Calculated properties

PBEsol on r²SCAN+rVV10 geometries gives a shorted capacitor of wurtzite Al0.67Sc0.33N (0001) between Pt(111) electrodes (8 cation planes thick, ordered alloy with zigzag chains of the rarer cation, fcc Pt strained to fit the film, abrupt single-domain model, with Si in place of all the outermost cations at its top interface) (remark: not checked against measurements; an electrode reconstructed; such voltages were far off in lab checks, mostly with the wrong sign) a top-minus-bottom electron barrier asymmetry at D = 0, expressed as a voltage of 0.17 V.
TASK on r²SCAN+rVV10 geometries predicts that the Al(111)/wz-Al$_{0.67}$Sc$_{0.33}$N(0001)/Al(111) heterostructure under short-circuit conditions (8 cation planes thick, ordered alloy with zigzag chains of the rarer cation, fcc Al strained to fit the film, abrupt single-domain model, with 2/3 N added for each outermost cation at its top interface) (remark: not checked against measurements; an electrode reconstructed; such voltages were far off in lab checks, mostly with the wrong sign) has a top-minus-bottom electron barrier asymmetry at D = 0, expressed as a voltage of -0.03 V.
RPBE on r²SCAN+rVV10 geometries gives a short-circuited TiC(001)/KNbO$_{3}$(001)/TiC(001) heterostructure with KNbO$_{3}$ in the tetragonal P4mm phase (16 cation planes thick, ending in NbO2 below and KO above, rock-salt TiC strained to fit the film, abrupt single-domain model) (remark: not checked against measurements; the electrode is strained by up to 8.1%; sensitive to the k-mesh; carriers spilled into the film in r2SCAN+rVV10, so barriers and fields reflect a pinned band edge, not the interface; such voltages were far off in lab checks, mostly with the wrong sign) a top-minus-bottom electron barrier asymmetry at D = 0, expressed as a voltage of 0.15 V.
RPBE on r²SCAN+rVV10 geometries gives a shorted capacitor of polar (Pca21) Hf0.5Zr0.5O2 (111) between Ru(0001) electrodes (6 cation planes thick, ordered alloy, hcp Ru strained to fit the film, abrupt single-domain model, polarization counted from cubic fluorite, with Y in place of all the outermost cations and 1/2 O removed for each outermost cation at its top interface) (remark: not checked against measurements; such voltages were far off in lab checks, mostly with the wrong sign) a top-minus-bottom electron barrier asymmetry at D = 0, expressed as a voltage of 0.43 V.